Calculated properties

When Ta5Mo2 (C2/m) is calculated with GGA-PBEsol, the bulk modulus B0 is 226 GPa. We ran r²SCAN on Rb5CuBiAs (R3m) and found that its electron effective mass m* is 0.19 m_0.